Simulation summary

formula	space group	method	formation energy [eV/atom]
CoV2B6	P6/mmm, no. 191	PBE	-0.5